Computed values

BaSr3In6Ga2Ge15(3-2-12) surface in R3
functional: DFT (r2SCAN)
remark: perhaps lowered by a distortion
surface energy per unit area: 0.70 J/m2

SrAs4 in P41212
functional: a learned potential, on a structure that the potential relaxed and DFT didn't
V_MLIP (MLIP-relaxed geometry, not DFT-relaxed): 29.19 Å³/atom
ΔEf with both energy and relaxation from an ML potential instead of DFT: -0.450 eV atom⁻¹
MLP-predicted formation energy with respect to competing phases for a structure relaxed by the MLP only, without DFT: 119 meV per atom

HfTa3Ge4As4 in P4mm
functional: DFT (r2SCAN)
G-modulus: 93 GPa
modulus of elasticity in tension: 231 GPa

Pa3Tc2RhSn3 in C2/m
functional: DFT (r2SCAN)
volume per atom: 22.5 Å³/atom

W2ReC3 in P-62c, (11-22) surface
functional: DFT (r2SCAN)
surface energy per unit area: 3.82 J/m2

LiLuZn2Te4 in R3m
functional: r2SCAN+rVV10
heat of formation: -0.96 eV atom⁻¹

Cu3TaTe4 in P-43m, temperature: 600, bands: hse06, carriers: holes, doping: 19
functional: AMSET without the carriers' screening of phonons (r2SCAN's bands fitted to HSE06's, with spin-orbit coupling)
AMSET-calculated hole mobility μh at 600 K: 188 cm²/(V s)
AMSET hole mobility along the second-best axis at 600 K: 188 cm²/(V s)
ratio of POP to total scattering rate for holes in the pristine crystal at T = 600 K: 86 %
hole POP scattering rate at 600 K (undoped crystal): 15.1 per ps
hole mobility at p = 10¹⁹ cm⁻³ and 600 K (AMSET): 94 cm²/(V s)
AMSET-predicted p-type electrical conductivity at a carrier density of 10¹⁹ cm⁻³ and T = 600 K: 151 S/cm

RbBiO2 in C2/c, (010) surface
functional: DFT (r2SCAN)
surface energy per unit area: 0.18 J/m2

beta-VO(PO4) in Pnma, temperature: 300
functional: hybrid DFT (HSE06)
maximum directional lattice thermal conductivity κ_lat at T = 300 K (BTE with HSE06 force constants): 7.85 W/m-K
Tr(κL)/3 of the isotope-pure crystal at 300 K from the phonon Boltzmann equation with HSE06: 4.18 W/m-K
four-phonon scattering fraction for heat-carrying phonons at 300 K (BTE, HSE06): 18.0 %
Λ50 at 300 K (phonon BTE, HSE06): 10.4 nm
κL along a at 300 K (HSE06, BTE): 2.07 W/m-K
BTE-calculated LTC along the b axis at 300 K using HSE06: 7.85 W/m-K

WO in Cccm
functional: r2SCAN+U
magnetic moment per atom: 0.00 μB per atom

V2CrFe in Fm-3m, (331) surface, no spin
functional: DFT (PBEsol)
surface energy per unit area: 3.57 J/m2

Ni2GeO4 in Fd-3m, temperature: 300
functional: Boltzmann equation in PET-OMat, on a structure that the potential relaxed and DFT didn't
relative coherence contribution to the lattice thermal conductivity at 300 K (BTE, machine-learned potential): 2.00 %
4ph share of the total scattering rate of heat-carrying phonons at 300 K (phonon BTE with an ML potential): 3.0 %
phonon mean free path at 50% cumulative lattice thermal conductivity at 300 K (BTE, machine-learning potential): 124.1 nm
a-axis lattice thermal conductivity at 300 K (BTE, machine-learned potential): 28.69 W/m-K
lattice contribution to the thermal conductivity along b at 300 K (Boltzmann transport, ML interatomic potential): 28.69 W/m-K
c-axis phonon thermal conductivity κph at T = 300 K (Boltzmann transport equation, MLFF): 28.69 W/m-K